Simulation summary

Compound; Symmetry; System; Method; Remark; Result
ordered In0.5Al0.5P; P-4m2; P-site S, under the most favourable growth conditions for the dopant, Δμ_S = -1.44 eV and Δμ_P = -0.55 eV relative to the elemental phases; r2SCAN with HSE06 band edges; not checked against measurements; "formation energy with Fermi level at valence band top (charge +1) -0.72 eV; formation energy with Fermi level at valence band top (charge -1) 3.59 eV; formation energy with Fermi level in mid gap 0.41 eV"
hydroxylated hexagonal La2O3(0001) with a surface OH concentration of 10.0 × 10¹⁴ cm⁻²; -; reaction O-H* + Zr(NMe2)4 → O-Zr(NMe2)3* + HNMe2 (first ligand exchange), 1.20 nm² surface cell; ωB97M-V//r2SCAN+rVV10; "not checked against measurements; includes a rearrangement after desorption"; desorption energy of the gaseous product -0.21 eV
m-hafnium dioxide; -; Si–Si defect pair (Si_{Hf}–Si_{Hf}), charge +1, C1 symmetry, atom: the defect's Si with the longer distance to its nearest O, with 5 O as neighbours; r²SCAN; -; "on-site force constant (stiffest axis, with all other atoms held) 31.3 eV/Å²; on-site force constant (middle axis, with all other atoms held) 25.0 eV/Å²; on-site force constant (softest axis, with all other atoms held) 18.7 eV/Å²"
gas-phase insertion Ni(tmeda)Cl2 + SiCl2 → Ni(SiCl3)(tmeda)Cl; -; tmeda: tetramethylethylenediamine; ωB97X-D3(BJ); a ground state's spin is unsure; "Ni-Cl distance (broken bond, in the product) 3.82 Å; Ni-Cl Mayer bond order (broken bond, in the product) 0.03; Ni-Si distance (new bond in the product) 2.34 Å; Ni-Si Mayer bond order (new bond in the product) 0.89; Si-Cl distance (new bond in the product) 2.10 Å; Si-Cl Mayer bond order (new bond in the product) 1.02"
unsupported slab model of β-Ga2O3(001) built from 4 cation layers of the C2/m crystal; -; indexed with a = 12.2 Å, b = 3.0 Å, c = 5.8 Å, no adsorbates; r2SCAN+rVV10; "not checked against measurements; it may have no barrier to the lower form; only metastable"; energy above the lowest structure found for this film 145 meV per cation
niobium subnitride; P-31m; diffusion of interstitial F, fastest direction, in the (001) plane, at 1 bar F2, assuming a dilute solution and no compound formation; PBEsol + harmonic transition-state theory on rescaled r2SCAN geometries and vibrations; "not checked against measurements; one hop wasn't confirmed by a DFT saddle, so a barrier may be higher; beyond the dilute limit, so only a formal value"; log10 of the permeability in atoms/(m s) (100 °C) 14.5
C; Fd-3m; W on C's site, charge +2, W relaxed off the site, no free-carrier scattering, 1e20 defects/cm³; r2SCAN + T-matrix and Boltzmann transport; this method missed its lab check on dopants that give free carriers; "lattice thermal conductivity at 200 K 413 W/(m K); lattice thermal conductivity at 400 K 310 W/(m K); lattice thermal conductivity at 600 K 300 W/(m K)"
5-fold site of α-AlF3(01-12); -; reaction Al* + F* + Htfac(g) → Al(tfac)* + HF(g) (tfac = trifluoroacetylacetonate) at a top Al atom (originally bonded to 5 F), 1.92 nm² surface cell; HSE06-D3(BJ)//r2SCAN+rVV10; not checked against measurements; reaction energy of the ligand's uptake -1.22 eV